Si(100)-(2×1):NH₂,H with one NH₂ and one H per dimer and the NH₂ groups aligned along one side of the row, reaction N-H* + MoO2Cl2 → N-MoO2Cl* + HCl (first ligand exchange), cell cross-section 1.18 nm² parallel to the surface
functional: HSE06-D3(BJ)//r2SCAN+rVV10 with a ωB97M-V cluster correction
remark: not checked against measurements
adsorption energy before reaction (negative if bound): -1.35 eV
reaction energy (from the separated reactants to the separated products): -0.19 eV
reaction energy (from the separated reactants to the adsorbed products, before desorption): -0.98 eV
desorption energy of the gaseous product: 0.79 eV

α-cristobalite SiO2(101) with 4.9 F per nm², etch step (*O)3SiF + HCl(g) → (*O)2SiClF + *OH (HCl breaking the Si-O back bond), 1.63 nm² cell
functional: HSE06-D3(BJ)//r2SCAN+rVV10
remark: not checked against measurements
adsorption energy before reaction (negative if bound): -0.20 eV
reaction energy (from the separated reactants to the product): 0.78 eV
reaction energy (from the separated reactants to the product, at the best site found): 0.19 eV

Cl-covered Si₀.₅Ge₀.₅(001) 2×1 surface, epitaxially strained by −2.0% to match Si, reaction H(g) + Cl* → HCl(g) (abstraction by a radical) at a surface Si atom, cell cross-section 2.36 nm² parallel to the surface
functional: r2SCAN+rVV10
remark: not checked against measurements; one random arrangement of the alloy
adsorption energy before reaction (negative if bound): -0.04 eV
reaction energy (from the separated reactants to the separated products): -0.36 eV
reaction energy (from the separated reactants to the adsorbed products, before desorption): -0.63 eV
desorption energy of the gaseous product: 0.26 eV

β-Si₃N₄(0001) surface with 6.0 OH groups and 6.0 NH groups per nm², etch step (*N)2(*NH)Si(OH) + H2O(g) → (*N)2Si(OH)2···*NH2 (H2O adding across the Si-N back bond (to *NH), with a neighbouring group of the surface as the proton's relay), computational cell spanning 1.50 nm² in the surface plane
functional: HSE06-D3(BJ)//r2SCAN+rVV10 with a CCSD(T) cluster correction
remark: not checked against measurements; the surface is metastable, as it has a lower form
adsorption energy before reaction (negative if bound): -0.55 eV
reaction energy (from the separated reactants to the product): 1.03 eV

hydroxylated m-HfO₂(1̄11) with 2.3 terminal and 2.3 bridging OH groups per nm², reaction O-Hf(C5H5)(NMe2)2* + O3 → O-Hf(NMe2)2(C5H5O3)* (oxidant's insertion; following O-H* + HfCp(NMe2)3 → O-Hf(C5H5)(NMe2)2* + HNMe2; the grafted Hf is bonded to two O of the surface), cell cross-section 1.31 nm² parallel to the surface
functional: HSE06-D3(BJ)//r2SCAN+rVV10
remark: not checked against measurements
adsorption energy before reaction (negative if bound): -0.10 eV
reaction energy (from the separated reactants to the product): -1.19 eV

bare Ge(100) surface with buckled (asymmetric) dimers ordered p(2×2), reaction Hf(NEtMe)4 → Hf(NEtMe)3* + NEtMe* (dissociative adsorption), cell cross-section 1.28 nm² parallel to the surface
functional: rev-vdW-DF2//r2SCAN+rVV10
remark: not checked against measurements
adsorption energy before reaction (negative if bound): -2.10 eV
reaction energy (from the separated reactants to the product): -1.64 eV
reaction energy (from the separated reactants to the product, at the best site found): -2.13 eV

otherwise H-passivated 4H-SiC(0001̄) surface with bilayer-high steps, reaction AlCl3(g) → AlCl2* + Cl* (dissociative adsorption) at two neighbouring atoms of a step's edge (bare Si and bare Si), cell cross-section 2.62 nm² parallel to the surface
functional: HSE06-D3(BJ)//r2SCAN+rVV10
remark: not checked against measurements; a structure isn't fully relaxed; its electronic state is in doubt
adsorption energy before reaction (negative if bound): -3.75 eV